Computed values

an intermediate in the gas-phase formation of WBr4I and AlBrI2 from WBr5 and AlI3 via ligand exchange (multiplicity 2, with the old bond retained and the new bond formed) was studied in ωB97X-D3(BJ), where its W–Br distance (bond broken in the reaction) equals 2.67 Å, its W-Br MBO (bond broken on reaction) equals 0.56, its Al–I distance (bond broken in the reaction) equals 2.58 Å, its Al-I MBO (bond broken on reaction) equals 0.73, its r_W–I (bond formed during the reaction) equals 2.82 Å and its Mayer bond order of the W–I bond formed in the reaction equals 0.69.

Within ωB97X-D3(BJ), the gas-phase proton-transfer reaction WH3Br2 + H2 → WH4Br + HBr is found to have a first reactant's reacting W–Br bond length of 2.37 Å, a Mayer bond order of the reacting W-Br bond in the first reactant of 1.20, a q(W) (Hirshfeld, reactant 1) of 0.35 e, an interatomic distance of the second reactant's H–H bond involved in the reaction of 0.76 Å and a MBO of the reacting H–H bond in reactant 2 of 1.00.